First-principles data

Compound & Symmetry & Case & Theory & Adsorption energy of F in the RPA [eV] \\
\hline
YPt₃Al₂ & P6₃/mmc & (0001)-oriented surface, sites: 1 & RPA, on RPBE's structures & -2.77 \\
Sc2Ni2Tl & Cmmm & (010) surface, sites: 1 & RPA, on RPBE's structures & -2.51 \\
RuSn & Pm3̄m & (110)-oriented surface, sites: 1 & RPA, on RPBE's structures & 0.28 \\
face-centered cubic Co & - & (111)-oriented surface, sites: 1 & RPA, on RPBE's structures & -0.10 \\
ZrTi₂N & Cmmm & (100)-oriented surface, sites: 1 & RPA, on RPBE's structures & -2.63 \\
Sr₂CuSi & R3m & (0001)-oriented surface, sites: 1 & RPA, on RPBE's structures & -3.12 \\